First-principles data

TASK on r²SCAN geometries run on selenium-doped SnO₂ (space group P42/mnm) with 3.12% of the oxygen substituted (1.7×10²¹ dopant atoms/cm³), neutral dopant array, unrelaxed cell (undoped r2SCAN lattice), site symmetry m, SOC off (remark: not checked against measurements; another form is close in energy, and other methods may prefer it) finished: root-mean-square matrix element for electron scattering by dopants, multiplied by the cell volume, at wavevector transfer 0.82 Å⁻¹ and 1.90 eV from the band edge = 49 eV Å³
TASK run on Ga_As substitutional defect near the Al₂O₃/In₀.₅Ga₀.₅As(001) interface (cation-terminated In₀.₅Ga₀.₅As face), in the In₀.₅Ga₀.₅As slab, 4.7 Å away from its lower cation-terminated (001) boundary with Al₂O₃ (interface no. 2), bonded neighbours 2 Ga and 2 In (remark: one site in one model; shallow levels aren't counted) finished: most stable defect charge state with the Fermi energy at the valence-band maximum of In₀.₅Ga₀.₅As = 0.00 e, stable charge state for the Fermi level at the In₀.₅Ga₀.₅As conduction band minimum = -2 e
r²SCAN+rVV10//rev-vdW-DF2 run on the reaction Ir(acac)(CO)2* + O* → Ir(CO)2* + CH3C(O)2CHC(CH3)O* on Ir(111) precovered with 5.0 O per nm², 1.61 nm² cell, acac: acetylacetonate (remark: the same calculation in rev-vdW-DF2 missed its lab check on clean surfaces' barriers; the barrier may be too high, as the path starts above the reactants' lowest state; only an estimate, as no saddle converged) finished: barrier height from the separately adsorbed reactants = 1.85 eV
CCSD(T)//ωB97X-D3(BJ) run on gas-phase dissociative electron attachment e⁻ + Rh(CO)(PMe3) → Rh(PMe3)⁻ + CO (remark: not checked against measurements) finished: 0 K thermochemical threshold energy = 1.20 eV
HSE06 on r²SCAN+rVV10 geometries run on vacuum-separated ZrO₂ (110) slab containing 6 cation planes and constructed from the tetragonal structure (space group P42/nmc), orientation given for a 3.6 × 3.6 × 5.2 Å bulk cell, each surface carrying 2 adsorbed HF per 26 Å² (remark: not checked against measurements; it may have no barrier to the lower form; sensitive to the arrangement of H; only metastable) finished: abs(E_vac(top face) − E_vac(bottom face)) = 0.00 eV
optB88-vdW//rev-vdW-DF2 run on Si₂H₆* → 2 SiH₃* on Cl-precovered Mo(321) (7.2 Cl/nm²), surface cell area 1.11 nm² (remark: not checked against measurements; the layer rearranges into a higher form than its reference, and a lower one may exist; an adsorbed state may be short-lived; it may split as it lands) finished: reaction energy E_rxn, non-interacting separate adsorbates = -2.59 eV
r²SCAN+rVV10//rev-vdW-DF2 run on the reaction Co(CO)3(NO)* → Co(CO)2(NO)* + CO* on Co/Si-terminated CoSi2(110) (remark: the same calculation in rev-vdW-DF2 missed its lab check; a bond is so stretched that an adsorbate may be little more than its pieces; a ligand is bound by another atom than usual; the barrier may be far too high, as the path may not begin at the reactant's lowest pose; it probably has a faster way to split; the saddle is mainly another motion than the bond's breaking) finished: forward barrier Ea,fwd, referenced to the adsorbed reactant = 0.54 eV
HSE06 ΔSCF on r²SCAN geometries run on A-type lanthana, pair made of a substitutional zirconium impurity at the lanthanum site and a substitutional germanium impurity at the lanthanum site (Zr_La–Ge_La), charge -2, atom: O with 1 Zr at 2.03 Å and 2 La at 2.32 to 2.33 Å, 2.0 Å from the defect (remark: such values missed their lab check) finished: O 1s BE shift referenced to the same crystallographic site in the pristine host = -0.14 eV, ΔEB(O 1s) relative to the perfect-crystal O site average = -0.01 eV